{"compound": "monoclinic Be₂GeO₄", "space_group": "Pc", "method": "r²SCAN", "bulk modulus K [GPa]": 132}
{"compound": "rhombohedral NaSc₂HfO₂N₂", "space_group": "R-3m", "method": "r²SCAN+rVV10", "modulus of elasticity in shear [GPa]": 116, "Young's modulus E [GPa]": 281}
{"compound": "tetragonal Ba₃AgBi₄O₁₂", "space_group": "I4/mmm", "method": "r²SCAN, from the optical spectrum", "free-carrier plasma energy [eV]": 3.41}
{"compound": "hexagonal La₂Y", "space_group": "P6₃/mmc", "system": "spin-orbit: if heavy", "method": "r²SCAN with the coupling to phonons", "remark": "relaxed again to a volume 9% larger than its try's", "electronic heat capacity coefficient calculated with r2SCAN, after any correction for spin-orbit interaction [mJ/(mol K²)]": 56.18}
{"compound": "Cs4ZnBeSn2Te8", "space_group": "Cc", "method": "r²SCAN+rVV10", "calculated E_gap [eV]": 0.72}
{"compound": "triclinic CaAgCdO₃", "space_group": "P-1", "method": "r²SCAN with independent particles and HSE06's gap, at long wavelengths", "static birefringence Δn (IPA)": 3.321, "index of refraction n(λ → ∞) at the independent-particle level": 3.76}
{"compound": "tetragonal ScCoGa₂Al₁₁", "space_group": "P4mm", "method": "PBEsol", "calculated density [g/cm3]": 3.73, "signed distance to the hull of all other phases (positive above) [meV atom⁻¹]": 48, "D(EF) [per eV per atom]": 0.30}
{"compound": "tetragonal AlCrZr₁₂N₁₆", "space_group": "P4/mmm", "system": "wavelength: 555, thickness: 200", "method": "PBEsol", "smallest principal plasma frequency ħω_p [eV]": 3.75, "intermediate principal plasma energy normalized to the largest": 0.83, "width of the transparency window above the lowest plasmon [eV]": 0.00, "R(555 nm) [%]": 14, "Q_LSP (−ε′/ε″) at 555 nm": 0.00, "CIE 1976 lightness (L*)": 46}
{"compound": "rhombohedral Sn₄Sb₃", "space_group": "R-3m", "system": "start: r²SCAN", "method": "G₀W₀@r²SCAN", "inelastic lifetime τ of 2 eV electrons in the G0W0 approximation [fs]": 10.7, "G₀W₀ IMFP for 2 eV electrons [nm]": 14.8, "G0W0 hole lifetime at 2 eV [fs]": 8.1, "hot-hole inelastic mean free path λh at 2 eV from one-shot GW [nm]": 7.4, "G₀W₀ IMFP for 5 eV electrons [nm]": 2.8}
{"compound": "La3AlTe6", "space_group": "Cmc21", "system": "temperature: 900, carriers: holes, doping: 19", "method": "AMSET, without screening, in r²SCAN with spin-orbit coupling", "AMSET-calculated hole mobility μh at 900 K [cm² V⁻¹ s⁻¹]": 2, "AMSET thermopower at 900 K for 10¹⁹ cm⁻³ hole doping [μV K⁻¹]": 499, "AMSET-calculated p-type power factor maximized over carrier concentration at 900 K [μW/(cm K²)]": 2.7}
{"compound": "Mn3FeO4", "space_group": "C2/m", "system": "temperature: 300", "method": "self-consistent phonons (a learned potential corrected by r²SCAN+U, on DFT's structure as the potential relaxed it when warm)", "minimum static SCPH frequency in the superlattice at 300 K with an r2SCAN+U-corrected potential [cm⁻¹]": 59, "lowest cell-doubling phonon frequency in the static limit (SCPH, 300 K, r2SCAN+U-corrected MLIP) [cm⁻¹]": 80, "static SCPH frequency of the lowest zone-centre optic mode at 300 K using an r2SCAN+U-corrected machine-learned potential [cm⁻¹]": 119, "lowest optical phonon frequency at Γ in the static limit, provided the mode is polar (SCPH, 300 K, r2SCAN+U-corrected MLIP) [cm⁻¹]": 119, "anharmonicity score at 300 K from SCPH using a potential corrected to the r2SCAN+U level": 0.30, "volume per atom at 300 K from SCPH with an r2SCAN+U-corrected potential [Å^3/atom]": 10.94}
{"compound": "rhombohedral Na₂Ta₃S₆", "space_group": "R32", "method": "linear response in r²SCAN", "λep": 0.46}